DFT results

[hybrid DFT (HSE06)] AlN (wurtzite), B content 4.17% and Y content 4.17% of cation sites, stress-free, one quasi-random Al44B2Y2N48 cell, single domain (remark: the same calculation in r2SCAN+rVV10 missed its lab check): piezoelectric constant d33 = 5.9 pm/V, piezoelectric constant d31 = -2.5 pm/V, piezoelectric constant d15 = -2.9 pm/V, piezoelectric constant d33,f of a clamped film (along c) = 4.32 pm/V
[DFT (PBEsol)] wurtzite AlN containing 33.3 at.% indium relative to total cations, stress-free, one quasi-random Al32In16N48 cell, single domain (remark: the same calculation in r2SCAN+rVV10 missed its lab check): piezoelectric constant d33 = 5.9 pm/V, piezoelectric constant d31 = -2.8 pm/V, piezoelectric constant d15 = -4.9 pm/V, piezoelectric constant d33,f of a clamped film (along c) = 4.14 pm/V
[DFT-LDA] wurtzite Al0.75Sc0.25N with Hf on 2.08% of the cation sites and C on 2.08% of the anion sites, stress-free, one quasi-random Al35Sc12HfCN47 cell, single domain (remark: the same calculation in r2SCAN+rVV10 missed its lab check): piezoelectric constant d33 = 23.1 pm/V, piezoelectric constant d31 = -8.3 pm/V, piezoelectric constant d15 = -2.7 pm/V, piezoelectric constant d33,f of a clamped film (along c) = 12.57 pm/V
[r²SCAN+rVV10] yttrium- and gallium-doped Pca2_1 Hf0.5Zr0.5O2 with the two dopants on 6.25% and 6.25% of the cation sites respectively and 3.12% of the O sites vacant for charge compensation, stress-free, one quasi-random Hf14Zr14Y2Ga2O62 cell, single domain, axis 1 the long one and 3 along the polarization as counted from fluorite (remark: not checked against measurements): piezoelectric constant d33 = -1.3 pm/V, piezoelectric constant d31 = 0.5 pm/V, piezoelectric constant d32 = -4.6 pm/V, piezoelectric constant d15 = 0.2 pm/V, piezoelectric constant d24 = 9.7 pm/V, piezoelectric constant d33,f of a clamped film (along c) = -2.73 pm/V